[optB88-vdW] PtNi₂Al₃ in Fmm2, +2.4% uniaxial strain along [100], other dimensions held: average DOS within approximately ±0.2 eV of the Fermi level = 0.395 states/eV per atom
[WC] TiNi₂AuZn₂ in P4mm, -2.4% biaxial strain in the (100) plane: average DOS within approximately ±0.2 eV of the Fermi level = 0.707 states/eV per atom